According to r²SCAN, zinc-blende SiC (3C, F-43m) containing 7.6×10²⁰ As atoms/cm³ in place of 1.56% of the Si atoms (neutral dopants arranged periodically, fixed undoped r2SCAN cell, without spin-orbit interaction) (remark: the same calculation in HSE06 missed its lab check) has a Fermi level position with respect to the valence band edge (EF − Ev) of 2.126 eV, an electron optical mass of 0.346 m0 and an unscreened plasma frequency of 1.74 eV.
At the HISS level, a Si vacancy near the interface of Si3N4 on Si(001) (3.8 Å into the Si from interface 1) (remark: one site in one model; the defect moves or rebonds away from this site; includes a wider rearrangement of the stack; the same calculation in HSE06 missed its lab check) shows a defect level (+2/0) above EV of silicon of 0.25 eV.
According to r²SCAN, a Ga atom (bonded to 4 O and 1 H; to 5 O without the defect; 1.64 Å from the defect) at an O vacancy holding one H (charge -1; as H on metal; the missing O was bonded to 3 Ga; nearest metals Ga at 1.6 Å, Ga at 1.9 Å, Ga at 2.4 Å, Ga at 3.2 Å and Ga at 3.5 Å) in a-Ga2O3 (remark: not checked against measurements; a learned potential made the glass; metals trap two of the electrons, and in HSE06 such forms are almost never as stable as charge +1; without the cell's charged background, about 0.2 eV higher per unit of positive charge; with the core hole its sign may differ) has a Ga 1s XPS binding energy shift (initial-state approximation) referenced to the mean of all Ga sites in the defect-free film of -0.20 eV and a Ga 1s binding energy shift in the initial-state approximation, relative to the same atom without the defect of 0.27 eV.
At the rev-vdW-DF2 level, the reaction B2* → 2 B* on Si-terminated CoSi2(111) (remark: this method missed its lab check; the saddle has no imaginary mode on a rigid slab; the barrier may be too low, as DFT didn't follow the whole path) shows a forward activation barrier from the adsorbed reactant of 1.63 eV.
At the r2SCAN on r2SCAN+rVV10 geometries level, a surface Mo atom (bonded to 10 Mo, and to O and Si of the adsorbate; 0.2 Å above the adsorbate-free surface's top heavy atom) beside reacted Si(nPr)(OMe)3 (split into C5H13O2Si (on Mo) and CH3O (on Mo)) on pristine Mo(110) (0.65 nm⁻² coverage) (remark: other products may be lower) shows a ground-state partial charge on Mo from Bader analysis of 0.28 e and an atoms-in-molecules (AIM) charge on Mo with the core vacancy present and its charge counted of -0.17 e.
At the B2GP-PLYP-D3(BJ)//ωB97X-D3(BJ) level, the gas-phase dissociation LaCl2(NEtMe) → LaCl2 + NEtMe (remark: not checked against measurements) shows a BDE(0 K) of 3.80 eV.
According to rev-vdW-DF2//r2SCAN+rVV10, the reaction La* + F* + Hhfac(g) → La(hfac)* + HF(g) at a top La atom (originally bonded to 9 F) on LaF3(0001) (1.33 nm² cell) (remark: not checked against measurements) has a reaction energy of the ligand's uptake of -0.19 eV.
At the HSE06 (relaxed in HSE06) level, interstitial hydrogen in amorphous indium gallium zinc oxide (In:Ga:Zn = 10:1:1) (structure 2, 177 atoms per cell, EF = EC, μ = ½E(H2)) (remark: a learned potential made the glass; not checked against measurements) shows a site-minimum formation energy, charge +1 of -1.74 eV and a most-stable-site formation energy (charge -1, only hydridic H counted at -1) of 0.73 eV.
According to PBEsol, the 1/2⟨110⟩ 60° dislocation in cubic Pt (platinum) (Fm-3m) (slip vector 1/2⟨110⟩ on (111), line sense along ⟨110⟩, dipole configuration with 22 Å between the two cores) (remark: not checked against measurements) has a dislocation energy per unit length, including core and elastic contributions of 0.844 eV/Å, a prelogarithmic energy factor of 0.404 eV/Å and a dislocation excess volume per unit length of 2.7 Å³/Å.
At the ωB97M-V//ωB97X-D3(BJ) level, gaseous Rh(Me-amd)(cod) (name: (1,5-cyclooctadiene)(N,N'-dimethylacetamidinato)rhodium) shows a change in cation energy upon geometry optimization from the neutral structure of -0.43 eV.
According to r2SCAN+rVV10, the reaction O-H* + Mo(PhEt)2 → O-Mo(PhEt)(PhEt·H)* (Mo(PhEt)2 = bis(ethylbenzene)molybdenum) at a full inhibitor layer of acetylacetone (enol) (bound by Hacac + OH* → C5H7O2* + H2O; 3.6 per nm²) on amorphous Al2O3 with 7.2 OH/nm² (in-plane cell area 1.11 nm²) (remark: not checked against measurements; one patch of a glass that a learned potential made; the slab has a lower form) has a ΔE, separated reactants → adsorbed products of 2.44 eV.
At the r2SCAN+rVV10//rev-vdW-DF2 level, SiH adsorbed on Ru(0001) (slab cell with a surface area of 1.02 nm²) shows an E_f per adsorbate at 1.0 nm⁻² (average, referenced to SiH4(g) and H2(g)) of -1.77 eV, an E_f per adsorbate at 5.9 nm⁻² (average, referenced to SiH4(g) and H2(g)) of -1.97 eV, an E_f per adsorbate at 7.9 nm⁻² (average, referenced to SiH4(g) and H2(g)) of -1.93 eV, an E_f per adsorbate at 9.8 nm⁻² (average, referenced to SiH4(g) and H2(g)) of -1.89 eV, an E_f per adsorbate at 11.8 nm⁻² (average, referenced to SiH4(g) and H2(g)) of -1.78 eV and an E_f per adsorbate at 13.8 nm⁻² (average, referenced to SiH4(g) and H2(g)) of -1.50 eV.
At the PBEsol + transition-state theory with r2SCAN vibrations level, W5Si3 (I4/mcm) (stoichiometric crystal) (remark: the same calculation in r2SCAN missed its lab check on diffusion in compounds; leaves out a mechanism that could be faster; a lower path may exist) shows a local Arrhenius slope −kB ∂ln D/∂(1/T) at 300 °C for net-transport, non-tracer D of W within the basal plane of 5.11 eV, a log10[D_W (cm² s⁻¹)] for net mass transport, not tracer diffusion, at 100 °C, ⊥ c of -69.1, a log10[D_W (cm² s⁻¹)] for net mass transport, not tracer diffusion, at 300 °C, ⊥ c of -45.0 and a log10[D_W (cm² s⁻¹)] for net mass transport, not tracer diffusion, at 400 °C, ⊥ c of -38.4.
At the PBEsol level, Si on W's site at the 1/2⟨111⟩ screw dislocation in cubic W (tungsten) (Im-3m) (b = 1/2⟨111⟩, ξ ∥ ⟨111⟩, defect repeated periodically every 8.2 Å along the line) shows a dNN(Si) at the dislocation core of 2.62 Å, a net charge of Si at the dislocation core from Löwdin population analysis of -0.30 e, a distance of the lowest-energy site from the dislocation core centre of 1.5 Å and a percentage excess in Voronoi volume at its preferred site in the pristine core of 3.4 %.
According to RPBE//rev-vdW-DF2, the reaction Al(C2H5)(acac)* → Al(acac)* + C2H5* on Al/Rh-terminated RhAl(110) (acac: acetylacetonate) (remark: the top lies below the separated reactants or products) has a forward activation barrier from the adsorbed reactant of -0.06 eV.
According to PBEsol + dilute-defect thermodynamics with r2SCAN vibrations, Ni on Al's site in NiAl (Pm-3m) (remark: not checked against measurements) has a log10 ceq (per lattice site) at 400 °C, stoichiometric composition of -5.6, a log10 of the equilibrium defect concentration per lattice site at 400 °C with 0.2 at.% excess Al of -11.5 and a log10 of the equilibrium defect concentration per lattice site at 400 °C with 0.2 at.% excess Ni of -2.7.
At the B3LYP-D4/C-PCM level, intermediate 1 for Si-N scission in Si(NH2)(OH)2-NH2 (Si3N4 cluster model) by aqueous OH⁻ (3 further explicit waters, etchant at 1 mol/L, associative path; at this point: adduct) shows a length of the Si–N bond to the leaving group of 1.776 Å.
At the transition-state theory on r2SCAN+rVV10 with RPBE's prefactor level, a Bi adatom on Co(0001) (remark: this method missed its lab check on barriers; the program warned about an electronic state; only a scale, as the barrier is under 3 kT) shows a jump rate per path along the easiest diffusion direction at 25 °C of 8e+10 s⁻¹, a jump rate per path along the easiest diffusion direction at 100 °C of 1.2e+11 s⁻¹, a jump rate per path along the easiest diffusion direction at 250 °C of 2.1e+11 s⁻¹ and a jump rate per path along the easiest diffusion direction at 400 °C of 2.7e+11 s⁻¹.
According to LDA, Sr-doped monoclinic ZrO2 (P21/c) with Sr on 3.12% of cation sites and charge-compensating vacancies on 1.56% of O sites (epitaxially strained to the (001) plane of the polar phase at 0% biaxial strain, in its own lowest-energy orientation, single Zr31SrO63 SQS) (remark: not checked against measurements) has an energy referenced to the polar Pca21 film of -22.4 meV per formula unit.
According to harmonic transition-state theory on r2SCAN+rVV10//rev-vdW-DF2, *SiH3OCH(CH2N(CH3)2)(CH3) → *SiH2OCH(CH2N(CH3)2)(CH3) + *H on NiSi(111) (Ni/Si-term.) (remark: the same calculation in rev-vdW-DF2 missed its lab check on barriers; the saddle has no imaginary mode on a rigid slab; it probably has a faster way to split; DFT didn't follow the whole path) has a log10(kf/s⁻¹) at 200 °C of 3.1, a log10(kf/s⁻¹) at 300 °C of 4.8, a log10(kf/s⁻¹) at 400 °C of 6.0, a lg(k_rev/s⁻¹) at 300 °C, site-normalised, unit coverages of -5.7 and a log10 of the reactive uptake coefficient per gas-surface collision at T = 300 °C of -2.5.
At the r2SCAN ΔSCF on r2SCAN+rVV10 geometries level, a C atom (bonded to 3 H and N, and to Hf of the surface) of intact adsorbed HfCp(NMe2)3 on clean monoclinic HfO2(-111) slab (0.76 nm⁻² coverage) (remark: its lab check passed, but had no case like this) shows a C 1s core-electron binding energy (CEBE) from the adsorbate-free substrate's vacuum level on a scale anchored to one measured line of 290.95 eV.
At the r2SCAN+rVV10//rev-vdW-DF2 level, the reaction Si3H8* + I* → SiH3SiH2SiH2* + HI* on Sc/Si-terminated ScSi(010) (axes c < a < b) (remark: the same calculation in rev-vdW-DF2 missed its lab check; the program warned about an electronic state; only an estimate, as no saddle converged) shows an activation energy relative to the separately adsorbed reactants of 2.82 eV.
At the r²SCAN level, Mn at the Mo(110)/α-quartz SiO2(0001) coincidence interface with O-terminated SiO2 (solute at the most compressed of the Mo sites, 1.19 nm² of interface per solute, matching 17:6 surface unit cells, rotated 4.7°, SiO2 at -0.9% and -4.3% strain) (remark: not checked against measurements; an idealized interface, with no sites tried inside the SiO2; the partner has distorted) shows an energy of the segregated solute minus that of the solute on a substitutional site in bulk Mo of -0.43 eV.
At the scalar-relativistic r2SCAN level, an isolated system of one neutral cesium atom and one neutral tantalum atom (μ < 0 if Ta is δ−, lowest-energy electronic solution found) shows an electric dipole moment at an internuclear distance of 0.4 Å of 0.63 D, an electric dipole moment at an internuclear distance of 0.45 Å of 4.84 D, an electric dipole moment at an internuclear distance of 0.5 Å of 2.62 D, an electric dipole moment at an internuclear distance of 0.6 Å of -2.24 D, an electric dipole moment at an internuclear distance of 0.7 Å of -5.39 D and an electric dipole moment at an internuclear distance of 0.8 Å of -5.88 D.
At the RPBE on r2SCAN+rVV10 geometries level, one Mo atom on free-standing monolayer 1H-MoS2 with Re in place of one Mo (remark: not checked against measurements; assumes that the spin changes freely; a lower state that displaces an atom of the sheet isn't counted) shows a penetration barrier through the sheet from the most stable site of 2.75 eV.
At the r2SCAN+rVV10 level, the reaction Si-H* + Hf(NMe2)4 → Si-Hf(NMe2)3* + HNMe2 (ligand exchange on a hydrogen-ended surface) on 4H-SiC(0001), with one H on each top Si atom (0.98 nm² cell) (remark: not checked against measurements; on the hexagonally stacked one of this polytype's two terraces) shows an E_ads before reaction (negative = bound) of -0.59 eV and an energy of the separated products relative to the separated reactants of 0.38 eV.
According to RPBE//rev-vdW-DF2, the reaction B2* → 2 B* on Si-terminated NbSi2(10-12) (remark: not checked against measurements) has an energy of reaction with all species adsorbed separately of -0.74 eV.
At the r2SCAN-D4//ωB97X-D3(BJ) level, gaseous WO2I2 (name: diiododioxotungsten) (remark: not checked against measurements; probably a little low, as the bonds to iodine come out too short) shows an EA (vertical) of 1.82 eV and an anion vertical electron detachment energy (VEDE) of 2.64 eV.
According to r²SCAN, Ir on Zr's site in amorphous ZrB2 (mean over sites) (remark: a learned potential made the glass) has a Bader charge of Ir of -0.62 e, an atoms-in-molecules (AIM) volume of Ir of 19.1 Å³, a magnetic moment on Ir of 0.0 μ_B and a nearest-neighbor distance of Ir of 2.19 Å.
According to RPBE, a Cu vacancy (VCu) in trigonal Cu2Al3 (P-3m1) (remark: the same calculation in r2SCAN missed its lab check on diffusion in compounds) has an effective defect formation energy in the stoichiometric compound at 300 °C of 0.17 eV.
According to r²SCAN, an O atom (neighbours Zn at 1.95 Å (which has 4 O), Zn at 1.95 Å (4 O), Zn at 2.02 Å (4 O), In at 2.26 Å (6 O); 2.46 Å from the defect) at an O vacancy holding two H (charge +1; as two H on metals; the missing O was bonded to 2 In and 1 Ga; nearest metals Ga at 1.7 Å, In at 2.1 Å, Zn at 3.1 Å, In at 3.3 Å and Zn at 3.3 Å) in amorphous 5:1:6 indium-gallium-zinc oxide (remark: a learned potential made the glass; the structure isn't a minimum in HSE06; this form is never the stable one in HSE06) has an oxygen-17 isotropic hyperfine coupling (HFC) of -44.2 MHz, a principal ¹⁷O HFCC (smallest in magnitude) of -25.3 MHz, a ¹⁷O hyperfine coupling Ayy (intermediate-magnitude principal value) of -25.6 MHz and an oxygen-17 principal hyperfine parameter A of largest magnitude of -81.7 MHz.
According to PBE0-D3(BJ)//ωB97X-D3(BJ), gaseous Hf(MeCp)Me (name: methyl(methylcyclopentadienyl)hafnium) has a triplet energy relative to the singlet (without ZPE) of 0.05 eV.